DFT results

NbPtS2SeTe [P1] was studied in LDA (remark: doubtful: it includes the strain energy of another functional's geometry), where its ΔH_mix relative to NbPtS2Se2 (Cm) and NbPtS2Te2 (Cm) equals 5.679 meV per atom.